DFT results

Task: estimate the DFT-LDA result for TaRh2Al in P4/mmm.
Answer: density of states within about 0.2 eV of the Fermi energy 0.491 states/eV per atom and mean Fermi velocity ⟨v<sub>F</sub>⟩ 6.053 10⁵ m/s

Task: estimate the DFT-LDA result for hexagonal YIr<sub>3</sub>B<sub>2</sub> in P6/mmm.
Answer: density of states within about 0.2 eV of the Fermi energy 0.323 states/eV per atom